Task: estimate the RPBE result for Ba3CS [P-1] (compare: mixture).
Answer: RPBE band gap 0.00 eV

Q: What does RPBE give for NaNbO3 [Fd-3m] (compare: structure)?
A: The RPBE band gap is 2.74 eV.
Measurements on NaNbO3 (Pbcm) find a band gap of 3.48 eV.

Task: estimate the RPBE result for Zr4IrSi4 [C2/m] (compare: mixture).
Answer: RPBE band gap 0.00 eV